{"formula": "germanium", "case": "silicon at an interstitial site", "xc": "DFT (r2SCAN)", "nearest-neighbour distance dNN of Si (neighbour: Ge), charge 0 [angstrom]": 2.38}